Calculated properties

formula, space group, functional, remark, result
La4CoPd, C2/c, r2SCAN, -, shortest La–Co bond length 2.58 Å; shortest La–Pd bond length 2.96 Å
Sc4Pd5Zn, P4/mmm, r2SCAN, -, width of the hyperbolic region 0.00 eV; average interband ε₂ between 800 and 2500 nm 28
Ni2PtSi, "P4/mmm, #123", r2SCAN, -, ρ × λ (worst axis) 23.4 ×10⁻¹⁶ Ω m²
Pr2H2Br3Cl, "P3m1, #156", r2SCAN+rVV10, -, shortest Pr–H bond length 2.31 Å; shortest Pr–Cl bond length 2.90 Å; shortest H–Br bond length 3.03 Å; shortest Pr–Br bond length 3.03 Å
Y3CoB7, "Cmcm, #63", r2SCAN, -, formation energy per atom -0.59 eV/atom
Ag2HgSnTeS3, Cm, r2SCAN+rVV10, -, shear modulus 12.7 GPa; Young's modulus (Y) 34.9 GPa; Poisson's ratio 0.37; volumetric mass density 6.05 g/cm^3; B 45.3 GPa; elastic anisotropy (universal index) 1.2
Ca4Ag3Au, "P4/mmm, #123", r2SCAN, -, absorption cross section per unit volume of a small sphere in water from 400 to 700 nm 45 μm²/μm³; absorption cross section per unit volume of a small sphere in water from 700 to 1350 nm 7.4 μm²/μm³
La3Pt8Au, R3m, r2SCAN, -, absorptive part of the interband relative permittivity at 3 eV 15; absorptive part of the interband relative permittivity at 5 eV 9.6
K2Ni3Se4, "Fmmm, #69", HSE06, -, calculated lowest direct bandgap 1.90 eV; bandgap calculated with spin–orbit coupling (SOC) 1.61 eV
C20H26CoF8N4O10, P-1, r2SCAN+rVV10, -, energy separation between the spin-up and spin-down valence band maxima 0.66 eV; opposite-spin CBM relative to the overall CBM 0.92 eV
Pd6Sb2P, "P-62m, #189", r2SCAN, -, ε1 at 633 nm -3.6; imaginary part of the relative permittivity at 633 nm 22
Ca6MgIn3, "P21/m, #11", r2SCAN, -, magnesium electric field gradient (Vzz) 0.98 ×10²¹ V/m²; η of the EFG at Mg 0.13; absolute value of eQV_zz/h at the magnesium nucleus 4.73 MHz; highest NQR transition frequency for Mg 1.41 MHz
Sr2Y4Sb3N2, I4/mmm, r2SCAN+rVV10, -, bulk elastic modulus 69 GPa
double perovskite NiMnSc2O6, -, r2SCAN+U, -, bulk elastic modulus 201 GPa
LiGd2RuO6, P21/c, r2SCAN, -, effective mass of electrons along the crystallographic b axis 1.9 mₑ; me* at 22° from the (100) plane normal 4.7 mₑ
Tm2Ni3Si5, Ibam, r2SCAN, "metallic, and in good metals electrons carry most of the heat", B/G 1.82; speed of longitudinal sound waves 5.87 km s⁻¹; shear wave velocity 3.30 km s⁻¹; vm 3.68 km s⁻¹; characteristic Debye temperature Θ 449 K; minimum phonon thermal conductivity 1.2 W/m·K